Computed values

## Ni26Pt6Ge30BAs (Pm)
r²SCAN results
heat of formation: -0.28 eV/atom

## cubic Na₃In₂V₃O₁₂ (Ia3̄d)
r²SCAN results
heat of formation: -2.37 eV/atom

## tetragonal KCuGeP₂ (I4̄m2)
r²SCAN results
heat of formation: -0.20 eV/atom

## rhombohedral CoPd₂Pt₂ (R3̄m)
r²SCAN results
heat of formation: -0.08 eV/atom

## cubic Zr₇Nb₂N₉ (Fm3̄m)
r²SCAN results
heat of formation: -1.76 eV/atom

## tetragonal ordered Hf₀.₅Zr₁.₅Pd (P4mm)
r²SCAN results
heat of formation: -0.50 eV/atom

## rhombohedral LaInN₂ (R3̄m)
r²SCAN results
heat of formation: -0.72 eV/atom

## Sr4SiTeSe (I212121)
r²SCAN+rVV10 results
heat of formation: -1.40 eV/atom

## Ca9Ge2S8 (P2)
r²SCAN results
heat of formation: -2.05 eV/atom

## HgCd3In5Ga3S16 (R3m)
r²SCAN results
heat of formation: -0.72 eV/atom

## monoclinic TiSn₇O₁₆ (C2)
r²SCAN+rVV10 results
heat of formation: -2.11 eV/atom

## triclinic Cu(HSO₄)₂ (P1̄)
r²SCAN+U+rVV10 results
heat of formation: -1.28 eV/atom

## tetragonal La₂FeO₄ (I4/mmm)
r²SCAN results
heat of formation: -3.04 eV/atom

## VFe6Si6 (Immm)
r²SCAN results
heat of formation: -0.24 eV/atom

## monoclinic NbMo₃Co₄Si₄ (Pm)
r²SCAN results
heat of formation: -0.48 eV/atom

## monoclinic NiRu₃Sb₈ (P2/m)
r²SCAN results
heat of formation: -0.24 eV/atom

## triclinic V₉Te₈ (P1)
r²SCAN+rVV10 results
heat of formation: -0.53 eV/atom

## ZrRuTe2 (Pmna)
r²SCAN results
heat of formation: -0.63 eV/atom

## triclinic Ba₂Mg₂Zn₂B₃As₄N₃ (P1̄)
r²SCAN results
heat of formation: -1.09 eV/atom

## monoclinic LiAuO₂ (C2/m)
r²SCAN results
heat of formation: -0.94 eV/atom

## hexagonal Hf₃Si₂₁N₃₂ (P6̄)
r²SCAN results
heat of formation: -1.29 eV/atom

## orthorhombic CsBaTa₃Ru₈In₂Sn₅ (Pmmm)
r²SCAN+rVV10 results
heat of formation: -0.33 eV/atom

## triclinic Lu₈Ge₃RuO₂₀ (P1)
r²SCAN results
heat of formation: -3.00 eV/atom

## LiYC3Te2 (P21/m)
r²SCAN results
heat of formation: -0.85 eV/atom